CaLaPt4 (F-43m), Ni substituting for Pt, 1 in 16 by HSE06 => mean density of states in a window of roughly ±0.4 eV centred on E<sub>F</sub> 0.514 states/eV per atom
TiPt9Pd2 (P4/mmm), neutral Ti-on-Pt antisite (site 1 of 4), 24-atom cell by BEEF-vdW => mean density of states in a window of roughly ±0.4 eV centred on E<sub>F</sub> 1.124 states/eV per atom
rock-salt AmAs by HSE06 => mean density of states in a window of roughly ±0.4 eV centred on E<sub>F</sub> 0.935 states/eV per atom, spin polarisation of the electronic states near the Fermi level 79.00 %, maximum site-projected spin moment 6.073 μB
Ti<sub>3</sub>In (Pm-3n) by HSE06 => mean density of states in a window of roughly ±0.4 eV centred on E<sub>F</sub> 0.991 states/eV per atom